Within r2SCAN+U, BaNiO2 [P4/nmm] is found to have a net spin moment of 0.00 μ_B/atom.

Within DFT-r2SCAN, monoclinic Mg$_2$SbN [P2/m, monoclinic] is found to have a formation energy from the elements of -0.64 eV atom⁻¹.

the (1-10) triclinic Cd$_3$MgSb$_2$As$_6$ surface [P1, triclinic] was studied in r2SCAN+rVV10, where its γ$_{surf}$ equals 0.61 J m⁻².

monoclinic SnSc$_2$S$_5$ [C2/m, monoclinic] was studied in DFT-r2SCAN, where its theoretical minimum direct band gap equals 1.71 eV.

Within optB86b-vdW, Ti3Nb3W2O16 [C2/m] is found to have a net spin moment of 0.00 μ_B/atom.

Within r2SCAN+DMFT at 600 K with a fixed double counting, paramagnetic, with an assumed rate for phonons, hexagonal GaCo$_6$MgGe$_5$ [P-6m2, hexagonal] (double counting: fixed, bands: r2scan, kelvin: 600) (remark: with mostly assumed scattering) is found to have a ρ(T = 600 K) calculated within DMFT of 48 micro-ohm cm and a Seebeck coefficient S at T = 600 K from dynamical mean-field theory of -35 uV/K.

The (110) surface of ZrCoBi [F-43m] (no spin) was studied in DFT-r2SCAN, where its γ$_{surf}$ equals 1.58 J m⁻².

trigonal Nb$_2$Ti [P-3m1, trigonal] was studied in DFT-r2SCAN, where its shear modulus equals 34 GPa and its Young's modulus equals 95 GPa.

Within r2SCAN, for the best-conducting or the mean polarisation, tetragonal GaCd$_4$Hg$_2$Li [I4/mcm, tetragonal] is found to have an E$_{pl}$ of the lowest plasmon mode (best-conducting or average polarization) of 8.41 eV.

the (100) tetragonal Y$_2$NF$_3$ surface [P-4m2, tetragonal] was studied in DFT-r2SCAN, where its IP equals 3.82 eV.

Within DFT-r2SCAN, the (101) orthorhombic Ca$_3$B$_2$O$_6$ surface [Pnnm, orthorhombic] is found to have a γ$_{surf}$ of 0.80 J m⁻².

trigonal Mo$_4$Ga$_3$Se$_{10}$S [P321, trigonal] was studied in r2SCAN+rVV10, where its formation energy from the elements equals -0.73 eV atom⁻¹.

Within DFT-HSE06, Zr2P4O13S [C2] is found to have a theoretical band gap of 3.76 eV.

Within DFT-r2SCAN, tetragonal Al$_2$AuKTe$_3$Se [I4$_1$/acd, tetragonal] (temperature: 300) is found to have a lattice contribution to the thermal conductivity at 300 K, maximized over direction (Boltzmann equation, r2SCAN functional) of 0.33 W m-1 K-1, a directionally averaged lattice thermal conductivity κ$_l$ at 300 K for a monoisotopic composition (Peierls–Boltzmann equation, r2SCAN) of 0.32 W m-1 K-1, a proportion of heat-carrying phonon scattering due to four-phonon interactions in an r2SCAN BTE calculation at 300 K of 17.7 %, a phonon mean free path at 50% cumulative lattice thermal conductivity at 300 K (BTE, r2SCAN) of 15.1 nm, a r2SCAN phonon thermal conductivity in the a direction at 300 K from Boltzmann transport theory of 0.31 W m-1 K-1 and a phonon thermal conductivity along b at 300 K from r²SCAN Boltzmann transport calculations of 0.31 W m-1 K-1.

the (211) tetragonal Ga$_2$GeSe surface [I-42d, tetragonal] was studied in r2SCAN+rVV10, where its γ$_{surf}$ equals 0.81 J m⁻².

cubic Ga$_3$Er [Pm-3m, cubic] was studied in r2SCAN with the coupling to phonons, where its electronic specific heat coefficient γ calculated with r2SCAN equals 6.94 mJ/(mol K²).